{"formula": "chalcopyrite copper aluminum disulfide", "sg": "I-42d", "xc": "r2SCAN", "Frohlich mass (hole) [m_0]": 1.3, "me* (Fröhlich model) [m_0]": 0.38}
{"formula": "Cs2LiAl3F12", "sg": "R-3m", "case": "for T = 300 K", "xc": "r2SCAN", "lattice thermal conductivity [W/m·K]": 1.9, "lattice thermal conductivity κ_pure of isotopically pure material [W/m·K]": 1.9, "lattice thermal conductivity including grain-boundary scattering (100 nm grains) [W/m·K]": 1.8, "phonon thermal diffusivity [mm²/s]": 0.79, "CV per unit volume [MJ/(m³ K)]": 2.42, "heat-capacity-weighted anharmonic linewidth (% of frequency)": 3.7}
{"formula": "BaCu2S2", "sg": "Pnma", "case": "p-type carriers", "xc": "r²SCAN+SOC", "maximum PF/τ at 300 K [×10¹⁰ W/(m K² s)]": 4.6, "maximum PF/τ at 600 K [×10¹⁰ W/(m K² s)]": 14, "maximum PF/τ at 900 K [×10¹⁰ W/(m K² s)]": 26}
{"formula": "PbB5O7F3", "sg": "Cmc2_1", "xc": "r2SCAN", "remark": "without LO-TO splitting", "highest phonon wavenumber at q = 0 (without LO–TO splitting) [cm^-1]": 1456}
{"formula": "MgZrNi2Bi2", "sg": "I-42d", "xc": "r2SCAN", "directionally averaged high-frequency permittivity": 24.70}
{"formula": "Ca2InAlO5", "sg": "Cmc2_1", "xc": "r2SCAN", "Kurtz–Perry effective second-harmonic generation coefficient dKP [pm/V]": 0.69, "largest second-harmonic generation d coefficient for all-parallel polarisations [pm/V]": 0.95, "Miller δ [pm/V]": 0.039}
{"formula": "plutonium pentafluoride", "sg": "I4/m", "case": "for T = 300 K", "xc": "r²SCAN+rVV10", "κ_lat (c axis) [W/m·K]": 3.2}
{"formula": "ScTaCo2Sb2", "sg": "Pmn2_1", "xc": "r2SCAN", "C11 [GPa]": 263, "C12 [GPa]": 102, "C13 [GPa]": 77.3, "C22 [GPa]": 254, "C23 [GPa]": 76.6, "C33 [GPa]": 287}